Within DD-PBE0 on HSE06 geometries, a Sc_Hf-C_O pair in HZO (HfZrO4) [#7] (polar orthorhombic phase, Hf and Zr in alternate (001) planes, charge 0, spin 1/2, on the O site with 2 Hf and 1 Zr at a mean 2.11 Å, about C1 symmetry, nucleus: Zr with 6 O at 2.04 to 2.34 Å and 1 C at 2.36 Å, 2.36 Å from the atom with the most spin) (remark: this charge is never the stable one) is found to have a quadrupole coupling eQVzz/h of ⁹¹Zr of -39.6 MHz and a net spin on the atom (in its Voronoi cell) of 0.070 electrons.

N on O's site next to Ta on Zr's site in monoclinic ZrO2 [P21/c] (charge -1, spin 1/2, on the O site with 4 Zr at a mean 2.21 Å, about C1 symmetry, nucleus: Zr with 6 O at 2.07 to 2.32 Å and 1 N at 2.19 Å, 3.26 Å from the atom with the most spin) was studied in hybrid DFT (HSE06) (remark: not checked against measurements), where its quadrupole coupling eQVzz/h of ⁹¹Zr equals 29.2 MHz and its field-gradient asymmetry η equals 0.75.

A Zr_Al-C_Al pair in α-alumina (charge +1, spin 1/2, about C3 symmetry, nucleus: Zr with 6 O at 2.00 to 2.10 Å, part of the defect, 3.07 Å from the atom with the most spin) was studied in DD-PBE0 on HSE06 geometries (remark: this charge is never the stable one), where its quadrupole coupling eQVzz/h of ⁹¹Zr equals -24.5 MHz and its net spin on the atom (in its Voronoi cell) equals 0.006 electrons.

Within r2SCAN on HSE06 geometries, C on O's site next to Zr on Hf's site in HfO2 [Pca21] (charge +1, spin 1/2, on the O site with 4 Hf at a mean 2.18 Å, about C1 symmetry, nucleus: Zr with 7 O at 1.97 to 2.80 Å and 1 C at 2.25 Å, part of the defect, 2.25 Å from the atom with the most spin) (remark: the electron may be partly the host's own) is found to have a quadrupole coupling eQVzz/h of ⁹¹Zr of 50.2 MHz and a net spin on the atom (in its Voronoi cell) of 0.000 electrons.